{"compound": "InP (F-43m) with Ge on 6.25% of the P sites (1.2×10²¹ cm⁻³)", "system": "periodic array of neutral dopants, at the undoped r2SCAN+rVV10 lattice, no spin-orbit coupling", "method": "LAK on r2SCAN geometries", "remark": "the same calculation in HSE06 missed its lab check; the mass is rough, as the band is strongly mixed", "free-hole optical mass m_opt [mₑ]": 0.560, "bare plasma frequency ωp [eV]": 1.74}
{"compound": "Al6Re", "space_group": "Cmcm", "system": "Re(i) center", "method": "RPBE + dilute-defect thermodynamics", "remark": "not checked against measurements; a host atom left its site as it relaxed; may depend on the cell's size", "effective E_f of the defect in stoichiometric material at low T [eV]": 2.67}